Relaxed structures from a DFT study of Mg on Ga's site next to Mg on Ga's site in GaN (P63mc)

They can include metastable forms and reference structures, such as a clean host or a free molecule. Learned potentials proposed many of the starting structures, and made any amorphous part.

A periodic cell (Ga148Mg2N150, charge -2), relaxed in HSEsol:
300
Lattice="15.8109 0 0 -7.9054 13.6926 0 0 0 15.4283" pbc="T T T"
Ga 3.17 1.818 0.003
Ga 6.326 1.824 0.004
Ga 9.482 1.826 0.003
Ga 4.734 4.561 0.002
Ga 7.903 4.564 0.002
Ga 11.073 4.561 0.001
Ga -3.165 7.306 0.003
Ga 3.163 7.305 0.003
Ga 6.323 7.303 0.002
Ga 9.485 7.304 0.002
Ga -4.742 10.04 0.004
Ga -1.583 10.041 0
Ga 1.581 10.041 0
Ga 4.742 10.039 0.003
Ga 7.903 10.05 0.002
Ga -6.314 12.776 0.003
Ga -0.002 12.781 0
N 6.348 1.826 1.941
N 9.482 1.827 1.942
N 12.617 1.826 1.94
N 3.249 1.873 1.906
N -1.597 4.591 1.94
N 1.581 4.573 1.94
N 4.753 4.584 1.94
N 7.906 4.567 1.941
N 11.062 4.567 1.941
N -3.166 7.306 1.942
N -0.001 7.308 1.94
N 3.162 7.308 1.943
N 6.323 7.303 1.941
N 9.484 7.301 1.941
N -4.732 10.02 1.941
N -1.58 10.041 1.941
N 1.58 10.042 1.94
N 4.738 10.038 1.943
N 7.893 10.022 1.94
N -6.322 12.68 1.906
N -3.159 12.778 1.937
N 0.001 12.778 1.941
N 3.157 12.777 1.94
N 6.316 12.775 1.94
N -0.078 1.87 1.99
Mg 1.573 0.917 2.546
Ga 4.739 0.927 2.559
Ga 7.908 0.912 2.573
Ga 11.064 0.914 2.57
Ga 14.241 0.936 2.562
Ga -0.015 3.629 2.562
Ga 3.164 3.642 2.555
Ga 12.655 3.647 2.561
Ga 6.319 3.65 2.565
Ga 9.486 3.651 2.569
Ga -1.584 6.392 2.57
Ga 1.579 6.382 2.567
Ga 4.742 6.393 2.571
Ga 7.903 6.391 2.57
Ga 11.067 6.39 2.569
Ga -3.161 9.125 2.573
Ga 0 9.128 2.57
Ga 3.16 9.129 2.572
Ga 6.321 9.127 2.571
Ga 9.484 9.133 2.565
Ga -4.758 11.863 2.559
Ga -1.588 11.87 2.568
Ga 1.581 11.867 2.57
Ga 4.749 11.872 2.567
Ga 7.914 11.87 2.555
N 4.749 0.913 4.51
N 7.906 0.912 4.515
N 11.059 0.912 4.514
N 14.211 0.907 4.526
N -0.005 3.67 4.526
N 3.164 3.657 4.51
N 6.325 3.653 4.51
N 9.484 3.652 4.512
N 12.645 3.653 4.51
N -1.585 6.397 4.514
N 1.581 6.396 4.512
N 4.743 6.393 4.513
N 7.904 6.39 4.512
N 11.065 6.391 4.512
N -3.162 9.128 4.515
N -0.001 9.13 4.512
N 3.159 9.13 4.513
N 6.321 9.126 4.513
N 9.485 9.127 4.51
N -4.741 11.861 4.51
N -1.581 11.866 4.511
N 1.579 11.866 4.512
N 4.738 11.863 4.512
N 7.901 11.862 4.51
N 1.587 0.909 4.597
Ga 0.008 1.821 5.113
Ga 3.149 1.819 5.137
Ga 6.319 1.824 5.138
Ga 9.485 1.826 5.142
Ga 12.649 1.824 5.139
Ga -1.58 4.564 5.139
Ga 1.579 4.561 5.135
Ga 4.737 4.562 5.136
Ga 7.903 4.564 5.14
Ga 11.069 4.563 5.138
Ga -3.164 7.304 5.142
Ga -0.001 7.302 5.139
Ga 3.16 7.302 5.14
Ga 6.322 7.303 5.142
Ga 9.485 7.305 5.14
Ga -4.745 10.046 5.138
Ga -1.583 10.043 5.141
Ga 1.579 10.042 5.142
Ga 4.742 10.043 5.14
Ga 7.904 10.047 5.136
Ga -6.326 12.794 5.137
Ga -3.169 12.783 5.133
Ga -0.003 12.78 5.141
Ga 3.162 12.78 5.139
Ga 6.326 12.783 5.135
N -0.011 1.832 7.081
N 3.173 1.832 7.092
N 6.327 1.827 7.081
N 9.484 1.827 7.083
N 12.641 1.828 7.084
N -1.587 4.569 7.084
N 1.582 4.568 7.082
N 4.746 4.568 7.08
N 7.905 4.565 7.082
N 11.063 4.566 7.08
N -3.165 7.304 7.083
N -0.002 7.305 7.081
N 3.162 7.305 7.082
N 6.324 7.303 7.083
N 9.485 7.302 7.082
N -4.744 10.038 7.081
N -1.581 10.041 7.082
N 1.579 10.042 7.083
N 4.741 10.04 7.082
N 7.903 10.037 7.08
N -6.325 12.767 7.092
N -3.162 12.779 7.079
N -0.001 12.779 7.082
N 3.159 12.779 7.081
N 6.321 12.777 7.082
Ga 1.576 0.915 7.687
Ga 4.742 0.914 7.711
Ga 7.904 0.914 7.712
Ga 11.066 0.913 7.712
Ga 14.231 0.916 7.706
Ga -0.003 3.648 7.706
Ga 3.162 3.652 7.71
Ga 6.322 3.652 7.711
Ga 9.485 3.652 7.713
Ga 12.647 3.652 7.71
Ga -1.583 6.39 7.712
Ga 1.58 6.388 7.71
Ga 4.742 6.389 7.712
Ga 7.904 6.39 7.713
Ga 11.066 6.39 7.713
Ga -3.164 9.129 7.712
Ga -0.002 9.128 7.714
Ga 3.161 9.128 7.714
Ga 6.324 9.129 7.712
Ga 9.485 9.13 7.711
Ga -4.746 11.867 7.711
Ga -1.585 11.868 7.712
Ga 1.58 11.868 7.714
Ga 4.743 11.868 7.71
Ga 7.905 11.866 7.71
N 1.579 0.913 9.638
N 4.747 0.911 9.649
N 11.064 0.911 9.65
N 14.227 0.913 9.648
N -0.002 3.653 9.648
N 3.164 3.655 9.647
N 12.644 3.654 9.647
N -1.582 6.393 9.65
N 1.58 6.394 9.649
N -4.74 11.864 9.649
N 4.738 11.865 9.648
N 7.902 11.863 9.647
N 7.905 0.913 9.652
N 6.324 3.653 9.65
N 9.485 3.652 9.653
N 4.743 6.391 9.652
N 7.904 6.39 9.653
N 11.066 6.39 9.653
N -3.162 9.128 9.652
N -0.001 9.129 9.654
N 3.161 9.129 9.653
N 6.322 9.128 9.652
N 9.485 9.127 9.651
N -1.58 11.866 9.651
N 1.58 11.867 9.654
Ga 0.002 1.824 10.29
Ga 3.158 1.825 10.276
Ga 6.322 1.826 10.285
Ga 9.486 1.825 10.286
Ga 12.649 1.826 10.281
Ga -1.582 4.563 10.281
Ga 1.58 4.564 10.279
Ga 4.741 4.563 10.286
Ga 7.904 4.564 10.287
Ga 11.068 4.563 10.288
Ga -3.162 7.302 10.286
Ga -0.001 7.301 10.287
Ga 3.16 7.302 10.286
Ga 6.322 7.303 10.286
Ga 9.486 7.304 10.287
Ga -4.745 10.042 10.285
Ga -1.583 10.042 10.286
Ga 1.58 10.041 10.287
Ga 4.742 10.043 10.286
Ga 7.904 10.043 10.286
Ga -6.326 12.783 10.276
Ga -3.164 12.78 10.284
Ga -0.002 12.78 10.286
Ga 3.163 12.781 10.287
Ga 6.324 12.78 10.279
N 0.001 1.825 12.224
N 3.169 1.829 12.205
N 6.327 1.828 12.219
N 9.484 1.827 12.222
N 12.639 1.83 12.209
N -1.59 4.569 12.209
N 1.586 4.571 12.206
N 4.746 4.567 12.221
N 7.905 4.565 12.225
N 11.065 4.565 12.225
N -3.164 7.304 12.223
N -0.001 7.303 12.224
N 3.162 7.304 12.223
N 6.324 7.303 12.224
N 9.485 7.302 12.225
N -4.744 10.037 12.219
N -1.582 10.041 12.224
N 1.58 10.041 12.225
N 4.742 10.04 12.222
N 7.904 10.037 12.221
N -6.325 12.772 12.205
N -3.161 12.779 12.218
N -0.001 12.78 12.224
N 3.161 12.78 12.224
N 6.321 12.771 12.206
Ga 1.591 0.906 12.877
Ga 4.74 0.915 12.856
Ga 7.904 0.914 12.859
Ga 11.071 0.916 12.862
Ga 14.221 0.907 12.866
Ga 3.157 3.649 12.854
Ga 12.653 3.649 12.86
Ga 0 3.661 12.866
Ga 6.321 3.65 12.86
Ga 9.487 3.651 12.86
Ga -1.583 6.385 12.862
Ga 1.581 6.384 12.862
Ga 4.741 6.388 12.859
Ga 7.904 6.39 12.859
Ga 11.068 6.389 12.86
Ga -3.165 9.128 12.859
Ga -0.001 9.126 12.86
Ga 3.163 9.128 12.86
Ga 6.324 9.13 12.859
Ga 9.485 9.131 12.86
Ga -4.747 11.868 12.856
Ga -1.585 11.869 12.86
Ga 1.582 11.869 12.86
Ga 4.748 11.869 12.862
Ga 7.904 11.872 12.854
N 1.667 0.863 14.768
N 4.773 0.909 14.782
N 7.907 0.913 14.795
N 11.044 0.913 14.795
N 14.143 0.864 14.756
N 3.164 3.661 14.782
N 6.325 3.653 14.797
N 9.483 3.654 14.797
N 12.645 3.653 14.795
N -0.001 3.75 14.756
N -1.593 6.409 14.795
N 1.591 6.41 14.796
N 4.745 6.392 14.796
N 7.904 6.39 14.797
N 11.064 6.391 14.797
N -3.162 9.127 14.795
N -0.001 9.131 14.797
N 3.161 9.129 14.797
N 6.323 9.125 14.795
N 9.485 9.126 14.797
N -4.725 11.843 14.782
N 4.73 11.848 14.796
N -1.578 11.864 14.796
N 1.578 11.866 14.797
N 7.898 11.86 14.782
Mg -0.004 1.827 15.421
Ga 12.653 1.811 15.425
Ga -1.567 4.567 15.425
Ga 1.569 4.564 15.423
Ga -0.001 7.298 15.426
Ga -3.168 12.783 15.424
Ga 3.165 12.782 15.426
Ga 6.318 12.79 15.423
